Calculated properties

GeO4Si in F-43m was studied in DFT-PBE (remark: doubtful: it includes the strain energy of another functional's geometry), where its SiO2–GeO2 mixing energy (Fd-3m endmembers as reference) equals 5.558 meV atom⁻¹.